Calculated properties

O2 on Os(0001), with oxygen at 3/4 ML / the mean of r2SCAN and BEEF-vdW (remark: may be unconverged) / surface work function φ prior to O2 adsorption 6.20 eV
O2 on Rh(111) capped with one atomic layer of Os at 3/4 ML O coverage / BEEF-vdW (Quantum ESPRESSO) (remark: may be unconverged) / surface work function φ prior to O2 adsorption 6.27 eV
O2 on the (111) face of palladium with 3/8 of a monolayer of O adatoms at sites away from the pair / the mean of r2SCAN and BEEF-vdW (remark: may be unconverged) / surface work function φ prior to O2 adsorption 6.20 eV
O2 on clean Ru(0001) under +8% strain / the mean of r2SCAN and BEEF-vdW (remark: may be unconverged) / surface work function φ prior to O2 adsorption 4.73 eV